Simulation summary

[PBEsol+DMFT] ZrFeH (space group Pmma): maximum PM-phase persistent d-shell moment = 0.875 μB, highest instantaneous on-site magnetic moment of the d electrons = 1.856 μB, quasiparticle mass enhancement factor m*/mb = 2.449
[PBEsol+DMFT] Ti2MnTe6 (space group P-3m1), neutral Ti-on-Mn antisite, 36-atom cell: maximum PM-phase persistent d-shell moment = 3.178 μB, highest instantaneous on-site magnetic moment of the d electrons = 3.397 μB
[PBEsol+DMFT] ZrRuIrAl (space group F-43m), (110) surface, 4.4 Å film: maximum PM-phase persistent d-shell moment = 0.134 μB, highest instantaneous on-site magnetic moment of the d electrons = 1.479 μB, quasiparticle mass enhancement factor m*/mb = 1.105
[PBEsol+DMFT] CsMnTe2 (space group P-1), neutral Te vacancy (3-fold site), 32-atom cell: maximum PM-phase persistent d-shell moment = 4.749 μB, highest instantaneous on-site magnetic moment of the d electrons = 4.775 μB
[PBEsol+DMFT] Zn2Mo3O8 (space group P63mc) (remark: doubtful: this method may have relaxed the cell to another structure than the given one): maximum PM-phase persistent d-shell moment = 0.028 μB, highest instantaneous on-site magnetic moment of the d electrons = 1.582 μB
[PBEsol+DMFT] Ti2VCN2 (space group I4/mmm), neutral vacancy on the C sublattice (v(C)), supercell of 30 atoms: maximum PM-phase persistent d-shell moment = 0.380 μB, highest instantaneous on-site magnetic moment of the d electrons = 1.827 μB
[PBEsol+DMFT] Y3RhGa3Si2 (space group P-62m), (10-10) slab, 5.9 Å thick film: maximum PM-phase persistent d-shell moment = 0.048 μB, highest instantaneous on-site magnetic moment of the d electrons = 1.196 μB, quasiparticle mass enhancement factor m*/mb = 1.012
[PBEsol+DMFT] CrIr3 (space group Pm-3m): maximum PM-phase persistent d-shell moment = 0.996 μB, highest instantaneous on-site magnetic moment of the d electrons = 2.251 μB
[PBEsol+DMFT] TiCo2Ni (space group P4/mmm), neutral vacancy on the Ni sublattice (V(Ni)), supercell of 32 atoms: maximum PM-phase persistent d-shell moment = 0.572 μB, highest instantaneous on-site magnetic moment of the d electrons = 1.620 μB
[PBEsol+DMFT] Fe7Co (space group Fmmm): maximum PM-phase persistent d-shell moment = 0.758 μB, highest instantaneous on-site magnetic moment of the d electrons = 1.968 μB, quasiparticle mass enhancement factor m*/mb = 2.005
[PBEsol+DMFT] Ba3LaFe2O9 (space group P-3m1), neutral vacancy on the Ba sublattice (V(Ba)) (12-fold site), supercell of 30 atoms: maximum PM-phase persistent d-shell moment = 3.024 μB, highest instantaneous on-site magnetic moment of the d electrons = 3.271 μB
[PBEsol+DMFT] LiGaMn2O6 (space group R3), N-for-O substitution (N(O)) (site 1 of 2), 8.33% N substitution: maximum PM-phase persistent d-shell moment = 2.956 μB, highest instantaneous on-site magnetic moment of the d electrons = 3.160 μB